Simulation summary

| formula | space group | system | functional | remark | result |
|---|---|---|---|---|---|
| amorphous oxide with a metal composition of In:Ga:Zn = 3:2:1 | - | O atom (neighbours Ga at 1.88 Å (which has 4 O), Ga at 1.88 Å (4 O), Ga at 2.05 Å (5 O)), defect-free, quenched sample 3 | r²SCAN ΔSCF | not checked against measurements; a learned potential made the glass | core-level O 1s binding-energy shift (relative to its element's mean in the defect-free film) 0.40 eV |
| amorphous oxide with a metal composition of In:Ga:Zn = 3:1:1 | - | O atom (neighbours In at 2.11 Å (which has 5 O), In at 2.13 Å (6 O), In at 2.24 Å (5 O), In at 2.45 Å (7 O); 2.63 Å from the defect) at interstitial H (charge -1; as H on metal; nearest metals Zn at 1.6 Å, In at 2.0 Å, In at 2.7 Å, Ga at 3.1 Å and In at 3.4 Å) | HSE06 ΔSCF on r²SCAN geometries | not checked against measurements; a learned potential made the glass; usually not the lowest form at this charge; without the cell's charged background, about 0.2 eV higher per unit of positive charge | core-level O 1s binding-energy shift (relative to its element's mean in the defect-free film) -0.40 eV |
| amorphous HfO2 with 6.7 F per nm² | - | O atom (bonded to C; one of 5 alike) of intact adsorbed Mo(CO)6, coverage 0.84 per nm² | PBEsol ΔSCF on r²SCAN+rVV10 geometries | not checked against measurements; one small patch, and a learned potential made the glass; the surface is metastable, as it has a lower form | core-level O 1s binding-energy shift (relative to O bonded to C in gaseous hexacarbonylmolybdenum) -0.03 eV |
| indium zinc oxide (amorphous, 1 In per 2 Zn) | - | O atom (of a hydroxyl; neighbours In at 2.15 Å (which has 6 O), In at 2.16 Å (5 O); H at 1.005 Å; 1.01 Å from the defect) at interstitial H (charge +1; as a hydroxyl; nearest metals Zn at 2.2 Å, In at 2.5 Å, In at 2.7 Å, Zn at 2.8 Å and Zn at 2.9 Å) | LAK ΔSCF on r²SCAN geometries | a learned potential made the glass; without the cell's charged background, about 0.2 eV higher per unit of positive charge | core-level O 1s binding-energy shift (relative to its element's mean in the defect-free film) 0.91 eV |
| rhombohedral lanthanum aluminate | R-3c, no. 167 | Ca substituting for La paired with a H interstitial, charge 0, atom: O with 1 H at 0.99 Å, 2 Al at 1.95 to 2.05 Å and 3 La at 2.55 to 2.94 Å, 1.0 Å from the defect | r²SCAN ΔSCF | such values missed their lab check | core-level O 1s binding-energy shift (relative to the perfect crystal) 2.24 eV; initial-state part of the O 1s shift (relative to the perfect crystal) 1.69 eV; final-state (screening) part of the O 1s shift (relative to the perfect crystal) 0.55 eV |
| hexagonal lanthanum oxide | P-3m1, no. 164 | Al substituting for La paired with Al substituting for La, charge 0, atom: O with 5 La at 2.44 to 2.86 Å, 3.6 Å from the defect | PBEsol ΔSCF on r²SCAN geometries | such values missed their lab check | core-level O 1s binding-energy shift (relative to the same site in the perfect crystal) -0.22 eV; core-level O 1s binding-energy shift (relative to the mean over O's sites in the perfect crystal) -0.48 eV |
| gallium zinc oxide (amorphous, 1 Ga per 5 Zn) | - | O atom (neighbours Zn at 1.88 Å (which has 4 O), Zn at 1.95 Å (4 O), Zn at 1.99 Å (4 O), Zn at 2.02 Å (4 O); 2.68 Å from the defect) at an O vacancy with one H 2.3 Å away (charge -1; as H on metal; the missing O was bonded to 2 Ga and 1 Zn; the metals nearest to the vacant site are Ga at 1.6 Å, Ga at 1.8 Å, Zn at 2.5 Å, Zn at 2.9 Å and Zn at 3.3 Å) | r²SCAN ΔSCF | not checked against measurements; a learned potential made the glass; metals trap two of the electrons, and in HSE06 such forms are almost never as stable as charge +1; without the cell's charged background, about 0.2 eV higher per unit of positive charge | core-level O 1s binding-energy shift (relative to its element's mean in the defect-free film) -0.68 eV |
| bare Ir(111) slab | - | O atom (in C2CoNO3; bonded to C; O-C 1.17 Å) of reacted Co(CO)3(NO) (split into C2CoNO3 (on Ir) and CO (on Ir)), coverage 0.98 per nm² | r²SCAN ΔSCF on r²SCAN+rVV10 geometries | not checked against measurements; other products may be lower | core-level O 1s binding-energy shift (relative to O bonded to C in gaseous Co(CO)3(NO), after adding the adsorbate-free surface's work function) -3.57 eV; initial-state part of the O 1s shift (relative to O bonded to C in gaseous Co(CO)3(NO), after adding the adsorbate-free surface's work function) -0.64 eV; final-state (screening) part of the O 1s shift (relative to O bonded to C in gaseous Co(CO)3(NO), after adding the adsorbate-free surface's work function) -2.93 eV |
| SiO2 on the polar faces of Al0.25Ga0.75N | - | O atom (bonded to 1 Si at 1.63 Å and 2 Ga at 1.93 to 2.06 Å; 1.8 Å from the defect's centre; 0.6 Å into the amorphous SiO2 from the interface at the metal face (0001) of Al0.25Ga0.75N) at a Ga dangling bond (backed by three N) with added F (charge 0; at the interface at the metal face (0001) of Al0.25Ga0.75N) in a stack | PBEsol ΔSCF on HSE06 geometries | atoms' shifts narrowly missed their lab check; one small model of the interface; the passivant doesn't stay bonded at the defect; the defect has rebonded away from its first site | core-level O 1s binding-energy shift (relative to the same atom without the defect) 0.86 eV; initial-state part of the O 1s shift (relative to the same atom without the defect) 1.13 eV; final-state (screening) part of the O 1s shift (relative to the same atom without the defect) -0.27 eV |
| amorphous In-Zn oxide (In:Zn = 1:1) | - | O atom (neighbours In at 2.12 Å (which has 6 O), In at 2.18 Å (6 O), In at 2.27 Å (6 O), In at 2.45 Å (6 O)), defect-free, quenched sample 5 | LAK ΔSCF on r²SCAN geometries | not checked against measurements; a learned potential made the glass | core-level O 1s binding-energy shift (relative to its element's mean in the defect-free film) 0.12 eV |
| amorphous HfO2 on an amorphous In2O3 substrate | - | O atom (bonded to 2 Hf at 2.02 to 2.06 Å and 1 In at 2.04 Å; 3.1 Å from the defect's centre; 1.2 Å into the amorphous HfO2 from the interface) at interstitial H (charge +1; 1.0 Å into the amorphous In2O3 from the interface) in a stack | HSE06 ΔSCF | atoms' shifts narrowly missed their lab check; one small model of the interface; includes this model's interface dipole | core-level O 1s binding-energy shift (relative to the mean line inside the amorphous In2O3 without the defect) 0.41 eV |
| amorphous oxide with a metal composition of In:Ga:Zn = 1:2:1 | - | O atom (of a hydroxyl; neighbours Ga at 1.89 Å (which has 4 O), In at 2.23 Å (6 O); H at 0.975 Å; 0.98 Å from the defect) at interstitial H (charge +1; as a hydroxyl; nearest metals Ga at 2.5 Å, In at 2.7 Å, In at 3.0 Å, Zn at 3.0 Å and Ga at 3.1 Å) | LAK ΔSCF on r²SCAN geometries | a learned potential made the glass; without the cell's charged background, about 0.2 eV higher per unit of positive charge | core-level O 1s binding-energy shift (relative to its element's mean in the defect-free film) 1.86 eV |
| β-Ga2O3(-201) capped with amorphous Al2O3 | - | O atom (bonded to 3 Al at 1.80 to 1.88 Å; 2.7 Å from the defect's centre; 1.4 Å into the amorphous Al2O3 from the interface) at an O vacancy with added 2 F (charge 0; 0.9 Å into the amorphous Al2O3 from the interface) in a stack | PBEsol ΔSCF on HSE06 geometries | atoms' shifts narrowly missed their lab check; one small model of the interface; the glass has partly ordered | core-level O 1s binding-energy shift (relative to the same atom without the defect) -0.30 eV; initial-state part of the O 1s shift (relative to the same atom without the defect) -0.40 eV; final-state (screening) part of the O 1s shift (relative to the same atom without the defect) 0.10 eV |
| indium gallium oxide (amorphous, 1 In per 1 Ga) | - | O atom (of a hydroxyl; neighbours Ga at 2.15 Å (which has 5 O), In at 2.16 Å (5 O), In at 2.35 Å (6 O); H at 0.979 Å; 0.98 Å from the defect) at interstitial H (charge +1; as a hydroxyl; nearest metals Ga at 2.5 Å, In at 2.6 Å, In at 2.9 Å, Ga at 3.1 Å and Ga at 3.2 Å) | r²SCAN ΔSCF | a learned potential made the glass; without the cell's charged background, about 0.2 eV higher per unit of positive charge | core-level O 1s binding-energy shift (relative to its element's mean in the defect-free film) 1.35 eV |
| a-SiO2 carrying 2.1 trimethylsilyloxy groups and 2.1 OH per square nanometre | - | O atom (in C3H6O2; bonded to H and C; donating an H bond to O) of reacted EtCOOH (turned into C4H9O2 (with CH3 from the slab, on Si)), coverage 0.69 per nm² | HSE06 ΔSCF on r²SCAN+rVV10 geometries | not checked against measurements; one small patch, and a learned potential made the glass; the surface is metastable, as it has a lower form; other products may be lower | core-level O 1s binding-energy shift (relative to O bonded to H and C in gaseous EtCOOH) -2.67 eV |
| amorphous Al2O3 on an amorphous InGaZnO4 substrate | - | O atom (bonded to 1 Ga at 1.84 Å, 1 Zn at 2.04 Å and 1 In at 2.16 Å; 2.7 Å from the defect's centre; 1.7 Å into the amorphous InGaZnO4 from the interface) at an O vacancy (charge 0; 3.9 Å into the amorphous InGaZnO4 from the interface) in a stack | r²SCAN ΔSCF on HSE06 geometries | atoms' shifts narrowly missed their lab check; one small model of the interface; includes a wider rearrangement of the stack | core-level O 1s binding-energy shift (relative to the mean line inside the amorphous InGaZnO4 without the defect) 0.03 eV |